Calculated properties

According to r²SCAN, Mn2Sr2GeO7 (P-421m) has a maximum site-projected spin moment of 3.670 μ_B.

According to r²SCAN, Ti4Ni2O9F2 (C2/m) has a maximum site-projected spin moment of 1.690 μ_B.

At the PBE+U level, EuCdO2 (P6322) shows a maximum site-projected spin moment of 6.690 μ_B.

According to PBE, Cu2SeSO8 (Amm2) (-2% biaxial strain in the (001) plane) has a maximum site-projected spin moment of 0.790 μ_B.

At the PBE+U level, Ta6CrAg2O18 (C2/m) shows a maximum site-projected spin moment of 2.050 μ_B.

At the LDA level, Li8VO6 (R-3) shows a maximum site-projected spin moment of 0.885 μ_B.

According to PBE, In6MoTa (P4/mmm) (+1.5% biaxial strain in the (100) plane, other dimensions held) has a maximum site-projected spin moment of 1.002 μ_B, a strain energy of 5.916 meV per atom and a mean biaxial stress (tension positive) of 2.852 GPa.

According to PBE+U, Eu7TaSi4 (Pmn21) has a maximum site-projected spin moment of 6.850 μ_B.

According to PBEsol, HfCoNa2O4 (C2/m) has a maximum site-projected spin moment of 2.551 μ_B.

At the PBE level, Re3VNb2Ge3 (Ima2) shows a maximum site-projected spin moment of 0.000 μ_B.

According to LDA, NbHf2TiO8 (Cmm2) (+1.5% shear strain between [001] and [100]) has a maximum site-projected spin moment of 0.377 μ_B, a strain energy of 0.809 meV per atom and a shear component of the stress tensor of 1.511 GPa.

According to PBE, Ti2NbHfO8 (Pmmm) (+1% biaxial strain in the (100) plane) has a maximum site-projected spin moment of 0.174 μ_B, a strain energy of 2.190 meV per atom and a mean biaxial stress (tension positive) of 3.269 GPa.